First-principles data

We ran DFT (PBEsol) on a F substitutional on O (next to 2 Nb and 1 V) in monoclinic VNbO4 (#13) (on 1 of 16 sublattice sites) and found that its ΔE_sub is -0.08 eV.
We ran DFT (r2SCAN) on a neutral Ca vacancy defect in tetragonal CaScGa (#129) (24-atom simulation cell) and found that its average DOS within approximately ±0.4 eV of the Fermi level is 0.769 states/eV per atom.